First-principles data

[HSE06+SOC] As4HfPd4Ti2 (Pm), p-type carriers: Seebeck coefficient at 900 K (doping 1e+18 per cm³) = 10 μV/K, Seebeck coefficient at 900 K (doping 1e+19 per cm³) = 11 μV/K, Seebeck coefficient at 900 K (doping 1e+20 per cm³) = 17 μV/K, Seebeck coefficient at 900 K (doping 1e+21 per cm³) = 52 μV/K
[r²SCAN+SOC] Al3As2CuSe2 (P-4m2), p-type carriers (remark: The undoped crystal's own electrons and holes change the coefficient by 10 μV/K or more up to 10¹⁸ per cm³ at 900 K, and the second set's often at heavier doping and lower temperature too. Those values hang on the gap, and on giving electrons and holes the same relaxation time. r2SCAN usually makes a gap too narrow. HSE06 gives these bands a gap of 1.97 eV): Seebeck coefficient at 300 K (doping 1e+18 per cm³) = 600 μV/K, Seebeck coefficient at 300 K (doping 1e+19 per cm³) = 404 μV/K, Seebeck coefficient at 300 K (doping 1e+20 per cm³) = 221 μV/K, Seebeck coefficient at 300 K (doping 1e+21 per cm³) = 91 μV/K
[r²SCAN] perovskite CuO3Se (Pnma): rms displacement at 298 K (Cu, a) = 0.088 Å, rms displacement at 298 K (Cu, b) = 0.081 Å, rms displacement at 298 K (Cu, c) = 0.098 Å, rms displacement at 298 K (Se, a) = 0.076 Å, rms displacement at 298 K (Se, b) = 0.074 Å, rms displacement at 298 K (Se, c) = 0.079 Å
[r²SCAN] Cu2SSiTe3Zn (Cm) (remark: signs depend on the cell's orientation): piezoelectric strain coefficient (d31) = 1.7 pC/N, piezoelectric strain coefficient (d32) = -0.8 pC/N, piezoelectric strain coefficient (d33) = 0.2 pC/N, piezoelectric strain coefficient (d35) = 0.0 pC/N
[r²SCAN+rVV10] As4Cd2GeSi (I-4), absolute temperature 300 K: frequency below which heat is carried in 100 nm grains (50%) = 51 cm-1, frequency below which heat is carried in 100 nm grains (90%) = 123 cm-1
[r²SCAN+U] CrO5Sb (C2/c): volume = 13.8 Å³/atom
[r²SCAN+rVV10] ordered FeTe0.25Se0.75 (Amm2), absolute temperature 300 K: median speed (heat carriers along the worst direction) = 1.2 km/s, median lifetime (heat carriers along the worst direction) = 62 ps
[r²SCAN+rVV10] NbS3-I (P-1): vibrational free energy (50 K) = 50 meV/atom, vibrational free energy (100 K) = 48 meV/atom, vibrational free energy (200 K) = 36 meV/atom, vibrational free energy (298 K) = 16 meV/atom, vibrational free energy (600 K) = -86 meV/atom, vibrational free energy (1000 K) = -279 meV/atom
[r²SCAN] Ba(BF4)2 (R-3m): electron Frohlich coupling = 5.78, mean longitudinal polar phonon = 35 meV
[r²SCAN] AlLaO6Pt (P312), absolute temperature 600 K: lattice thermal conductivity (a) = 2.1 W/(m K), lattice thermal conductivity (b) = 2.1 W/(m K), lattice thermal conductivity (c) = 1.9 W/(m K)
[r²SCAN] Hf2InO12P3 (R-3c): highest phonon frequency = 1226 cm-1, highest longitudinal phonon frequency at gamma = 1226 cm-1, mean phonon frequency = 463 cm-1, Debye temperature of the mean phonon frequency = 888 K, widest phonon gap = 365 cm-1, zero point energy = 86.1 meV/atom
[r²SCAN] half-Heusler AlLiSi: largest Pockels coefficient = 1.39 pm/V, largest n3r = 67.2 pm/V, largest n3r over the permittivity along the field = 4.04 pm/V, refractive index = 3.639
[r²SCAN] K4O4Pb (P-1): mean phonon frequency (K) = 131 cm-1, mean phonon frequency (Pb) = 117 cm-1, mean phonon frequency (O) = 309 cm-1
[r²SCAN] AlNOZn (Pca21), absolute temperature 300 K: frequency below which heat is carried in 100 nm grains (50%) = 101 cm-1, frequency below which heat is carried in 100 nm grains (90%) = 307 cm-1
[HSE06+SOC] BaFSe2Y (P4/mmm), conduction electrons: Seebeck coefficient at 300 K (doping 1e+18 per cm³) = -390 μV/K, Seebeck coefficient at 300 K (doping 1e+19 per cm³) = -201 μV/K, Seebeck coefficient at 300 K (doping 1e+20 per cm³) = -63 μV/K
[r²SCAN+SOC] AsGaPd5 (P4/mmm), conduction electrons (remark: The undoped crystal's own electrons and holes change the coefficient by 10 μV/K or more up to 10²¹ per cm³ at 300 K, up to 10²¹ at 600 K and up to 10²¹ at 900 K, and the second set's often at heavier doping and lower temperature too. Those values, of which some even have their sign reversed, hang on the overlap, and on giving electrons and holes the same relaxation time. r2SCAN can close a real gap): Seebeck coefficient at 300 K (doping 1e+18 per cm³) = 3 μV/K, Seebeck coefficient at 300 K (doping 1e+19 per cm³) = 3 μV/K, Seebeck coefficient at 300 K (doping 1e+20 per cm³) = 3 μV/K, Seebeck coefficient at 300 K (doping 1e+21 per cm³) = -2 μV/K